First-principles data

With GGA-PBEsol, we obtain for Ta2NbWS8 (P-1) a formation energy from the elements of -0.82 eV/atom.